(100)-oriented Sc3S4 surface in I4/mmm by RPBE => RPBE E_ads(CO2, molecular) -0.10 eV
TaDyCa2O6 in Pc by r2SCAN => theoretical density 6.64 g/cm³, formation energy with respect to competing phases 13 meV/atom